Simulation summary

| compound | space group | system | method | remark | result | expt. |
|---|---|---|---|---|---|---|
| AgLiP2Y | #47 | +1% uniaxial strain parallel to [010] | vdW-DF-cx | - | density of electronic states g(E) within roughly 0.2 eV on either side of the Fermi level 0.433 states/eV per atom; strain energy per atom 0.344 meV atom⁻¹; uniaxial stress σ (positive in tension) 1.053 GPa | - |
| GeSiTi2 | #47 | +1% (001) biaxial strain | PET-OMat-S (machine-learned potential) | - | volume per atom 16 Å³/atom | - |
| BiSbTe3 | #166 | -1.5% uniaxial strain parallel to [1-100] | PBE+D3(BJ) | - | length of lattice vector a 4.285 Å; unit cell dimension c 60.45 Å; density ρ 7.324 g/cm3; average distance from each atom to its closest neighbor 3.060 Å; smallest first-neighbour distance of antimony 3.004 Å; longest Sb–X distance (X = first-shell neighbor) 3.156 Å | - |
| GeO8Si2Sn | #65 | -1.6% (001) biaxial strain | HSE03 | - | theoretical Eg 4.0 eV | - |
| AgCdInSb2 | Cmc21 | - | PET-MAD-S 1.6 (machine-learned potential) | doubtful: it relaxed to a cell whose proportions differ from the given one's by over 8% | volume per atom 27 Å³/atom | - |
| O3RuSr | #140 | +0.5% (110) biaxial strain | r2SCAN | - | total magnetic moment per atom 0.4 Bohr magnetons per atom | unstrained O3RuSr (orthorhombic perovskite, Pnma): saturation moment per atom 0.28 μB |
| Br3Cl3Cs3Lu | #160 | - | PET-OMAD-S (machine-learned potential) | - | formation energy per atom -1.9 eV per atom | - |
| BiBr6Cs2Tl | #225 | -2.25% (001) biaxial strain | SevenNet-l3i5+D3(BJ) (machine-learned potential) | - | volume per atom 40 Å³/atom | - |
| Ag4O8V3Zn | #12 | - | r2SCAN | - | largest local spin magnetic moment μ_spin 1.780 μ_B | - |
| Mn2AlO4 | Imma | - | PET-OMat-S (machine-learned potential) | - | volume per atom 11 Å³/atom | - |
| kesterite-type Cu2Se4SnZn | - | +1% (100) biaxial strain | PBEsol | - | strain energy per atom 0.880 meV atom⁻¹; ⟨σ∥⟩ (tension positive) 0.673 GPa | - |
| CoNi2Ru | #216 | - | LDA | - | total magnetic moment per atom 0.8 Bohr magnetons per atom | - |